Computed values

compound & system & method & remark & closest bonding distance of adsorbate Cl to surface Pd [Å] & closest bonding distance of adsorbate Si to surface Pd [Å] & largest Δd(Si-Cl) on adsorption [Å] \\
\hline
SiCl₄ adsorbed on the clean Pd(111) surface & adsorbed without dissociation, 0.95/nm² & r2SCAN+rVV10 & at best metastable, as a reacted form is lower in r2SCAN+rVV10 & 2.42 & 2.33 & 0.189 \\